Computed values

At the GGA-PBEsol level, magnesium- and titanium-codoped wurtzite AlN, with 16.7% and 16.7% of cation sites occupied, respectively ((0001) film, -1% biaxial strain, one Al32Mg8Ti8N48 SQS) (remark: not checked against measurements) shows a stiffened longitudinal acoustic velocity along c of 9.33 km/s.
According to HSE06 on r²SCAN+rVV10 geometries, the P21/c monoclinic phase of Hf0.5Zr0.5O2 with La dopants at 6.25% of cation sites and charge-neutralizing O vacancies at 1.56% of sites (polar-phase (111) in-plane lattice, ε∥ = +2%, this phase in its lowest-energy epitaxial orientation, single quasirandom Hf15Zr15La2O63 supercell) (remark: not checked against measurements) has a calculated electronic band gap (counting any defect levels) of 5.07 eV.